Simulation summary

Compound	Space group	System	Theory	Remark	Result
Cu2TeBr6	R-3, rhombohedral	+2.4% uniaxial deformation along [1-100], cell otherwise fixed	r²SCAN	-	calculated band gap 1.54 eV
CuNi5	P4/mmm, tetragonal	-	PET-OMat-S (machine-learned potential)	-	volume 10.9 Å³ per atom
NiBaS3	P63/mmc, hexagonal	-	GGA-PBEsol	-	density 4.740 g/cm³; mean distance to the nearest neighbour 2.459 Å; lattice constant a 6.450 Å; lattice constant c 5.683 Å; mean distance from the S site to its 2 nearest neighbours 2.267 Å
ordered Mg0.5Cd0.25Hg0.25Te	P3m1, trigonal	biaxial ε∥ = +2%, (0001) plane	GGA-PBEsol	-	lowest optical phonon at the zone centre (negative if imaginary) 21.41 cm⁻¹
Cu2MgSiS2TeSe	P1, triclinic	-	r²SCAN	-	density 4.353 g/cm³; mean distance to the nearest neighbour 2.295 Å; lattice constant a 5.645 Å; lattice constant b 5.661 Å; lattice constant c 6.617 Å; mean distance from Se to its 4 nearest neighbours 2.458 Å
AlAgZr	P-6m2, hexagonal	-	SOGGA	-	calculated band gap 0.00 eV
Au2S	Pn-3m, cubic	ε_[111] = -0.8%, uniaxial	CHGNet 0.3.0 (machine-learned potential)	-	energy relative to the unstrained cell 0.008 meV/atom; uniaxial stress, positive in tension 0.042 GPa
ordered MgSiP1.5As0.5	C2, monoclinic	-	GGA-PBEsol	doubtful	mean electronic relative permittivity 9.236; long-wavelength refractive index (mean over directions) 3.039
Ti2IrB2	P4/mbm	-	TPSS	-	calculated band gap 0.00 eV
Ag3NbS2TeSe	Cm	+1% biaxial strain in the (001) plane	GGA-PBEsol	-	energy relative to the unstrained cell 1.139 meV/atom; mean in-plane stress, positive in tension 0.648 GPa
B4Se4ClF3	Amm2, orthorhombic	-	r²SCAN+D4	doubtful	mean electron mass 0.73 electron masses
AuCaBaSb	F-43m, cubic	-	PBEsol+D3	-	mean electron mass 0.12 electron masses
Sn3Al3Fe4Mn2	Imm2, orthorhombic	-	GGA-PBEsol	-	energy of formation -0.09 eV per atom
AuCuPd2V6	Amm2, orthorhombic	ε_[001] = -3%, uniaxial	r²SCAN	without LO-TO splitting	top optical phonon 319 cm⁻¹
LaYPtCu	Amm2	-	r²SCAN	-	density of states within about 0.2 eV of the Fermi level 0.730 states/eV per atom; mean Fermi velocity 4.139 10⁵ m/s; Drude plasma energy (mean over directions) 4.117 eV; resistivity times mean free path, ρλ (mean over directions) 14.16 10⁻¹⁶ Ω m²
ordered AgSn0.5Ge0.5Br3	R3, rhombohedral	-	r²SCAN	-	energy of formation -0.70 eV per atom